Simulation summary

When the P$_\text{Si}$–Cl$_\text{C}$ pair in 4H-SiC [P6$_3$mc, hexagonal] (4H polytype, charge 0, on the C site with 4 Si at 1.88 to 1.90 Å and the Si site with 4 C at 1.89 to 1.90 Å, atom: Cl with 3 Si at 2.18 to 2.61 Å and 1 P at 2.74 Å, part of the defect) is calculated with HSE06 ΔSCF on r2SCAN geometries (remark: such values missed their lab check, which had only other elements), the Cl 2p binding energy minus that of chlorine substituting for carbon in charge state +3 is -2.21 eV. We ran PBEsol ΔSCF on r2SCAN geometries on the Re$_\text{Mo}$–Cl$_\text{S}$ pair in 2H-MoS$_2$ [P6$_3$/mmc, hexagonal] (2H polytype, at the measured lattice, charge 0, atom: Cl with 2 Mo at 2.49 Å, 4 S at 2.97 to 3.21 Å and 1 Re at 3.12 Å, part of the defect) (remark: such values missed their lab check, which had only other elements) and found that its Cl 2p binding energy minus that of chlorine substituting for sulfur in charge state +1 is -1.86 eV. When the Nb$_\text{W}$–Cl$_\text{S}$ pair in 2H-WS$_2$ [P6$_3$/mmc, hexagonal] (2H polytype, at the measured lattice, charge 0, atom: Cl with 2 W at 2.47 Å, 1 Nb at 2.50 Å and 4 S at 3.14 to 3.17 Å, part of the defect) is calculated with HSE06 ΔSCF on r2SCAN geometries (remark: such values missed their lab check, which had only other elements), the Cl 2p binding energy minus that of chlorine substituting for sulfur in charge state +1 is -0.68 eV. When the Mg$_\text{Zr}$–Cl$_\text{O}$ pair in monoclinic ZrO$_2$ (charge -1, on the O site with 3 Zr at 2.05 to 2.16 Å, atom: Cl with 1 Mg at 2.32 Å, 2 Zr at 2.46 to 2.54 Å and 6 O at 2.70 to 2.96 Å, part of the defect) is calculated with r2SCAN ΔSCF (remark: such values missed their lab check, which had only other elements), the Cl 2p binding energy minus that of chlorine substituting for oxygen in charge state +1 is -0.67 eV, the initial-state term of ΔE$_B$(Cl 2p) (reference: Cl on the O site, defect charge +1) is -0.78 eV and the final-state component of the Cl 2p CLS (vs. Cl_O with q = +1) is 0.11 eV. We ran r2SCAN ΔSCF on Cl on O's site next to S on O's site in beta-Ga2O3 [C2/m] (charge +1, on the O site with 3 Ga at 1.84 to 1.94 Å, atom: Cl with 3 Ga at 2.26 to 2.47 Å and 3 O at 2.82 to 2.91 Å, part of the defect) (remark: such values missed their lab check, which had only other elements) and found that its Cl 2p binding energy minus that of chlorine substituting for oxygen in charge state +1 is -0.09 eV, its initial-state term of ΔE$_B$(Cl 2p) (reference: Cl on the O site, defect charge +1) is -0.05 eV and its final-state component of the Cl 2p CLS (vs. Cl_O with q = +1) is -0.04 eV.